Simulation summary

When Ni3FeSe4 (P-43m) is calculated with r2SCAN, the first-neighbor distance r(Ni–Se) is 2.33 Å and the first-neighbor distance r(Fe–Se) is 2.35 Å. We ran r2SCAN on SrHCl (strontium hydride chloride) (P4/nmm) and found that its first-neighbor distance r(Sr–H) is 2.49 Å and its first-neighbor distance r(Sr–Cl) is 3.08 Å. We ran r2SCAN on the lanthanum palladium arsenide LaPd2As2 (I4/mmm) and found that its d_NN(As–As) is 2.51 Å, its first-neighbor distance r(Pd–As) is 2.55 Å and its first-neighbor distance r(La–As) is 3.31 Å. We ran r2SCAN on B2CS (I-42d) and found that its first-neighbor distance r(B–C) is 1.65 Å and its first-neighbor distance r(B–S) is 1.96 Å. We ran r2SCAN on ZnTi2N MAX phase and found that its first-neighbor distance r(Ti–N) is 2.07 Å and its first-neighbor distance r(Ti–Zn) is 2.80 Å. We ran r²SCAN+rVV10 on FeOTe (Pmma) and found that its first-neighbor distance r(Fe–O) is 1.95 Å and its first-neighbor distance r(Fe–Te) is 2.90 Å. When Cr3Sr5O12F (P21) is calculated with r²SCAN+U, the first-neighbor distance r(Cr–O) is 1.69 Å, the first-neighbor distance r(Sr–F) is 2.44 Å and the first-neighbor distance r(Sr–O) is 2.51 Å. We ran r²SCAN+rVV10 on MgTe (P42/mnm) and found that its first-neighbor distance r(Mg–Te) is 2.77 Å. We ran r2SCAN on the barium magnesium hydride BaMgH4 (Cmcm) and found that its first-neighbor distance r(Mg–H) is 1.87 Å and its first-neighbor distance r(Ba–H) is 2.65 Å. When the rubidium vanadium oxide Rb3V5O14 (P31m) is calculated with r2SCAN, the first-neighbor distance r(V–O) is 1.60 Å and the first-neighbor distance r(Rb–O) is 2.94 Å. We ran r2SCAN on Ca2MgC3O9 (P31c) and found that its first-neighbor distance r(C–O) is 1.28 Å, its first-neighbor distance r(Mg–O) is 2.08 Å and its first-neighbor distance r(Ca–O) is 2.34 Å. We ran r2SCAN on the silver ruthenium oxide Ag3RuO4 (P4122) and found that its first-neighbor distance r(Ru–O) is 1.92 Å and its first-neighbor distance r(Ag–O) is 2.13 Å. When Sr2CoWO6 (strontium cobalt tungstate) (P21/c) is calculated with r²SCAN+U, the first-neighbor distance r(W–O) is 1.92 Å, the first-neighbor distance r(Co–O) is 2.09 Å and the first-neighbor distance r(Sr–O) is 2.54 Å. When the yttrium bismuth oxide YBi3O6 (R-3) is calculated with r2SCAN, the first-neighbor distance r(Bi–O) is 2.12 Å and the first-neighbor distance r(Y–O) is 2.26 Å. We ran r2SCAN on the strontium zirconium fluoride Sr3ZrF10 (Cmcm) and found that its first-neighbor distance r(Zr–F) is 2.03 Å and its first-neighbor distance r(Sr–F) is 2.46 Å. When Be4Te3Se (P-4m2) is calculated with r2SCAN, the first-neighbor distance r(Be–Se) is 2.31 Å and the first-neighbor distance r(Be–Te) is 2.43 Å.